[PBEsol] Os2Al3Ga (space group C2): lowest Γ-point phonon frequency excluding acoustic modes (imaginary reported as negative) = 117.3 cm⁻¹
[r2SCAN+rVV10] Ti8Si2C3N (space group Cm, No. 8): volume = 12.5 Å³ per atom
[DD-RSH-CAM] LiYO2 (space group P4/nmm, No. 129), cell parameters taken from LiBiO2: theoretical band gap = 4.71 eV
[AM05] Pb6CdS7 (space group I4/mmm, No. 139), (001)-plane biaxial strain: -1%: theoretical band gap = 0.71 eV
[r2SCAN+SOC] LaPtSnSi (space group Cmcm, No. 63): theoretical band gap = 0.00 eV
[HSE06] Ag3P11 (space group Cm, No. 8): theoretical Eg^dir = 1.897 eV, median ħω of optical transitions = 4.803 eV
[r2SCAN+SOC] ScPt6Ag (space group P4/mmm): volume = 15.7 Å³ per atom
[r2SCAN+rVV10] InGaAsSb (space group P4/mmm, No. 123), at a pressure of 1.5 GPa: volume = 22.9 Å³ per atom
[PBEsol] Na3BrI2 (space group Cc, No. 9), ordering with P1 symmetry, 56% of pairs unlike: ρ = 2.756 g/cm^3, nearest-neighbor distance averaged over all atoms = 2.901 Å, lattice constant a = 8.388 Å, cell parameter along the b axis = 14.64 Å, c-axis lattice parameter = 8.345 Å, conventional unit-cell parameter β = 108.7 °
[PBEsol] BaTeCl (space group C2/m): hole effective mass mh* harmonically averaged over directions = 0.917 m_0
[PBEsol] Fe4IrGa5 (space group P4/mmm, No. 123), cell parameters taken from Fe4IrAl5: total magnetic moment per atom = 0.23 μB per atom
[PBEsol] Sr4CaS5 (space group I4/mmm, No. 139): theoretical Eg^dir = 2.304 eV
[r2SCAN+D3(BJ)] Si6H22N2O6P2 (space group P21/c): volume = 11.9 Å³ per atom
[PBEsol] Co2NiSn (space group P4/mmm, No. 123) (remark: doubtful: it relaxed to a cell whose proportions differ from the given one's by over 8%): incompressibility = 196 GPa
[LDA+U] Li8ZrSnO8 (space group Amm2, No. 38) (remark: doubtful): hole effective mass mh* harmonically averaged over directions = 2.748 m_0
[r2SCAN] hexagonal Mn3Ge, +1.5% axial strain in the [0001] direction: lattice constant a = 5.447 Å, c-axis lattice parameter = 4.448 Å, ρ = 6.899 g/cm^3, nearest-neighbor distance averaged over all atoms = 2.697 Å, shortest Mn–neighbor distance in the first coordination shell = 2.692 Å, largest Mn–ligand distance in the first coordination shell = 2.755 Å [experiment: unstrained Mn3Ge (D0_19, P63/mmc): a = 5.347 Å (composition Mn3.4Ge)]